aqueous Ge-Si scission with NH2O⁻ as the etching species (GeH2(SiH3)-SiH3 cluster for SiGe), 3 further explicit waters, etchant at 1 mol/L, direct path with no adduct by PBE0-D3(BJ)/SMD//B3LYP-D4 (remark: this method missed its lab check; no saddle was found, so a constrained structure stands in for it) → free energy of activation for step 1 (Ge-Si bond rupture with Ge-O bond formation) relative to the separate reactants at 25 °C 116.5 kJ mol⁻¹
aqueous In-Sb scission with OH⁻ as the etching species (In(OH)2(H2O)-SbH2 cluster for InSb), 3 further explicit waters, etchant at 1 mol/L, hydrolysis by PBE0-D3(BJ)/SMD//B3LYP-D4 (remark: this method missed its lab check; no saddle was found, so a constrained structure stands in for it; includes the metal's uptake of water; the metal may hold too few waters) → free energy of activation for step 1 (In-Sb bond rupture with In-O bond formation) relative to the separate reactants at 25 °C 66.9 kJ mol⁻¹
oxidation of the Ge–H bond in the SiGe cluster model GeH(SiH3)(OH)–H by HO2⁻ in water, 3 further explicit waters, etchant at 1 mol/L, multistep oxidation by r²SCAN-D4/SMD//B3LYP-D4 (remark: this method missed its lab check; no saddle was found, so a constrained structure stands in for it) → ΔG‡(TS1) vs. separated reactants (Ge–O formation, 25 °C) 19.6 kJ mol⁻¹
aqueous Si-Si cleavage reaction between H3PO4 and the Si(OH)3-SiH3 cluster model of silicon, 3 further explicit waters, etchant at 1 mol/L, associative path by r²SCAN-D4/SMD//B3LYP-D4 (remark: this method missed its lab check; in ωB97M-V/SMD it lies below a neighboring minimum, so is no barrier from that side; the vibrations don't confirm a saddle) → ΔG‡(TS1) vs. separated reactants (Si–O formation, 25 °C) 48.3 kJ mol⁻¹
H2SO4 attack on an Al(OH)2(H2O)-OAl(OH)2(H2O) cluster representing Al2O3 with Al–O bond rupture in aqueous medium, 3 further explicit waters, etchant at 1 mol/L, its parts already together, a path on which the metal first binds the new group by ωB97M-V/SMD//B3LYP-D4 (remark: this method missed its lab check; in ωB97M-V/SMD it lies below a neighboring minimum, so is no barrier from that side; includes the metal's uptake of water; the metal may hold too few waters; forms with a further bridge, which can be much lower, were left out) → ΔG‡(TS1) vs. separated reactants (Al–O formation, 25 °C) -36.5 kJ mol⁻¹
the aqueous cleavage of the Si-Si bond of SiH(OSiH3)2-SiH3 (a cluster model of silicon's native oxide) by OH⁻, 3 further explicit waters, etchant at 1 mol/L, associative path by LC-ωPBE-D3(BJ)/SMD//B3LYP-D4 (remark: this method missed its lab check; in ωB97M-V/SMD it lies below a neighboring minimum, so is no barrier from that side) → Gibbs free energy of the first transition state (Si-O bond formation and H transfer) relative to the separated reactants at 25 °C 41.9 kJ mol⁻¹, ΔG(separated reactants → H-transfer TS3) at 25 °C -0.5 kJ mol⁻¹
OH⁻ pathway for Si–O cleavage of the SiO_xN_y model cluster SiF3-OSi(NH2)3 in water, 3 further explicit waters, etchant at 1 mol/L, associative path by ωB97M-V/C-PCM//B3LYP-D4 (remark: this method missed its lab check; no saddle was found, so a constrained structure stands in for it) → ΔG‡(TS1) vs. separated reactants (Si–O formation, 25 °C) 41.4 kJ mol⁻¹
the aqueous cleavage of the Si-H bond of Si(OSiH3)2(SiH3)-H (a cluster model of silicon's native oxide) by F⁻, 3 further explicit waters, etchant at 1 mol/L, associative path by ωB97M-V/SMD//B3LYP-D4 (remark: this method missed its lab check; no saddle was found, so a constrained structure stands in for it) → ΔG‡(TS1) vs. separated reactants (Si–F formation, 25 °C) 52.0 kJ mol⁻¹
Ge-H bond cleavage in Ge(GeH3)2(SiH3)-H (SiGe cluster model) by aqueous OH⁻, 3 further explicit waters, etchant at 1 mol/L, direct path with no adduct by ωB97M-V/SMD//B3LYP-D4 (remark: this method missed its lab check; no saddle was found, so a constrained structure stands in for it) → free energy of activation for step 1 (Ge-H bond rupture with Ge-O bond formation) relative to the separate reactants at 25 °C 122.6 kJ mol⁻¹
F⁻-assisted hydrolysis of the Si–Ge bond in SiH2(GeH3)-GeH3 (SiGe cluster model) in aqueous solution, 3 further explicit waters, etchant at 1 mol/L, direct path with no adduct by ωB97M-V/C-PCM//B3LYP-D4 (remark: this method missed its lab check; no saddle was found, so a constrained structure stands in for it) → G_rel(TS1) for Si-O formation, Si-Ge scission and H transfer (T = 25 °C, separated reactants = 0) 80.4 kJ mol⁻¹
aqueous oxidation of the Si-Si bond of SiH2(OH)-Si(GeH3)3 (a cluster model of SiGe) by peracetic acid, 3 further explicit waters, etchant at 1 mol/L, multistep oxidation by PBE0-D3(BJ)/SMD//B3LYP-D4 (remark: this method missed its lab check; in ωB97M-V/SMD it lies below a neighboring minimum, so is no barrier from that side) → ΔG_TS1 vs. isolated reactants (Si–O bond making plus 2 H transfers, T = 25 °C) 60.9 kJ mol⁻¹
aqueous oxidation of the Si-P bond of SiH2(OH)-PH2 (a cluster model of phosphorus-doped silicon) by H2O2, 3 further explicit waters, etchant at 1 mol/L, multistep oxidation by ωB97M-V/SMD//B3LYP-D4 (remark: this method missed its lab check; in ωB97M-V/SMD it lies below a neighboring minimum, so is no barrier from that side) → Gibbs free energy of the first transition state (Si-O bond formation and H transfer) relative to the separated reactants at 25 °C 75.4 kJ mol⁻¹
aqueous cleavage of the Si-H bond of Si(SiH3)(PH2)(OH)-H (a cluster model of silicon with phosphorus) by HF, 3 further explicit waters, etchant at 1 mol/L, associative path by r²SCAN-D4/SMD//B3LYP-D4 (remark: this method missed its lab check; in ωB97M-V/SMD it lies below a neighboring minimum, so is no barrier from that side) → ΔG_TS1 vs. isolated reactants (Si–F bond making plus 2 H transfers, T = 25 °C) 46.5 kJ mol⁻¹
Ge–Si bond scission in aqueous GeH2(SiH3)-SiH3, a molecular model of SiGe, by H2O with the aid of NH3, 3 further explicit waters, etchant at 1 mol/L, direct path with no adduct by PBE0-D3(BJ)/SMD//B3LYP-D4 (remark: this method missed its lab check; no saddle was found, so a constrained structure stands in for it) → G_rel(TS1) for Ge-O formation, Ge-Si scission and H transfer (T = 25 °C, separated reactants = 0) 152.8 kJ mol⁻¹
reaction in which ClO⁻ in water oxidizes the silicon–silicon bond of the Si model cluster Si(SiH3)F2-SiH3, 3 further explicit waters, etchant at 1 mol/L, multistep oxidation by DLPNO-CCSD(T)/CBS//B3LYP-D4 plus ωB97M-V/SMD solvation (remark: this method missed its lab check; no saddle was found, so a constrained structure stands in for it) → ΔG‡(TS1) vs. separated reactants (Si–O formation, 25 °C) 41.0 kJ mol⁻¹
the aqueous oxidation of the Si-Si bond of SiF-Si across the dimer of a nine-atom cage cut from Si(100) and capped with H (a cluster model of silicon) by H2O2, 3 further explicit waters, etchant at 1 mol/L, multistep oxidation by LC-ωPBE-D3(BJ)/SMD//B3LYP-D4 (remark: this method missed its lab check; in ωB97M-V/SMD it lies below a neighboring minimum, so is no barrier from that side) → Gibbs free energy of the first transition state (Si-O bond formation and H transfer) relative to the separated reactants at 25 °C 67.7 kJ mol⁻¹
wet-etch step in which HF and H3O⁺ in water jointly break the Ge-O bond of the GeO2 cluster model GeF3-OGe(OH)3, 3 further explicit waters, etchant at 1 mol/L, its parts already together, associative path by ωB97M-V/SMD//B3LYP-D4 (remark: this method missed its lab check; in ωB97M-V/SMD it lies below a neighboring minimum, so is no barrier from that side) → ΔG‡(TS1) vs. separated reactants (Ge–O formation, 25 °C) 25.9 kJ mol⁻¹, ΔG(separated reactants → H-transfer TS3) at 25 °C -48.5 kJ mol⁻¹
cleavage of the Ge–Ge bond in Ge(OH)3-GeH3 (Ge cluster model) by HF in aqueous solution, 3 further explicit waters, etchant at 1 mol/L, associative path by r²SCAN-D4/SMD//B3LYP-D4 (remark: this method missed its lab check; in ωB97M-V/SMD it lies below a neighboring minimum, so is no barrier from that side) → Gibbs free energy of the first transition state (Ge-F bond formation and H transfer) relative to the separated reactants at 25 °C 35.8 kJ mol⁻¹, G(TS2) − G(separated reactants) for the Ge–Ge bond-breaking step at 25 °C 145.8 kJ mol⁻¹, ΔG(separated reactants → H-transfer TS3) at 25 °C 128.7 kJ mol⁻¹
neutral aqueous hydrolysis of the Si-O bond in the HSQ model cluster SiH3-OSiH3, 3 further explicit waters, in pure water, associative path by PBE0-D3(BJ)/SMD//B3LYP-D4 (remark: this method missed its lab check; in ωB97M-V/SMD it lies below a neighboring minimum, so is no barrier from that side) → ΔG_TS1 vs. isolated reactants (Si–O bond making plus 2 H transfers, T = 25 °C) 78.6 kJ mol⁻¹, Gibbs free energy ΔG at 25 °C of the second transition state, involving cleavage of the Si–O bond and 2 hydrogen transfers, referenced to infinitely separated reactants 77.7 kJ mol⁻¹
the aqueous cleavage of the Ge-Ge bond of Ge(GeH3)(SiH3)(OH)-GeH3 (a cluster model of SiGe) by HF2⁻, 3 further explicit waters, etchant at 1 mol/L, direct path with no adduct by ωB97M-V/SMD//B3LYP-D4 (remark: this method missed its lab check; no saddle was found, so a constrained structure stands in for it) → Gibbs free energy change from the isolated reactants to the first transition state, where the germanium–fluorine bond forms and the germanium–germanium bond breaks, at 25 °C 121.5 kJ mol⁻¹
the aqueous cleavage of the Si-O bond of Si(OH)2F-OSi(OH)3 (a cluster model of SiO2) by HCl, 3 further explicit waters, etchant at 1 mol/L, its parts already together, associative path by r²SCAN-D4/SMD//B3LYP-D4 (remark: this method missed its lab check; in ωB97M-V/SMD it lies below a neighboring minimum, so is no barrier from that side) → Gibbs free energy of the first transition state (Si-Cl bond formation and H transfer) relative to the separated reactants at 25 °C 71.7 kJ mol⁻¹
the aqueous cleavage of the Si-Si bond of SiF-Si under the dimer of a nine-atom cage cut from Si(100) and capped with H (a cluster model of silicon) by F⁻, 3 further explicit waters, etchant at 1 mol/L, associative path by LC-ωPBE-D3(BJ)/SMD//B3LYP-D4 (remark: this method missed its lab check; in ωB97M-V/SMD it lies below a neighboring minimum, so is no barrier from that side) → ΔG‡(TS1) vs. separated reactants (Si–F formation, 25 °C) 34.2 kJ mol⁻¹
aqueous-phase scission of the Si-C linkage by F⁻ in the SiF3-CH3 cluster representing a low-κ organosilicate dielectric, 2 further explicit waters, etchant at 1 mol/L, associative path by r²SCAN-D4/SMD//B3LYP-D4 (remark: this method missed its lab check; no saddle was found, so a constrained structure stands in for it; in ωB97M-V/SMD it lies below a neighboring minimum, so is no barrier from that side) → ΔG‡(TS1) vs. separated reactants (Si–F formation, 25 °C) 27.8 kJ mol⁻¹
water-induced splitting of the Si(OH)3-OB(OH)2 cluster (borosilicate glass model) at its Si-O linkage in aqueous medium, 3 further explicit waters, in pure water, associative path by r²SCAN-D4/SMD//B3LYP-D4 (remark: this method missed its lab check; in ωB97M-V/SMD it lies below a neighboring minimum, so is no barrier from that side) → ΔG‡(TS1) vs. separated reactants (Si–O formation, 25 °C) 43.4 kJ mol⁻¹, Gibbs free energy of TS3 (Si-O bond cleavage and H transfer) relative to the separated reactants at 25 °C 58.8 kJ mol⁻¹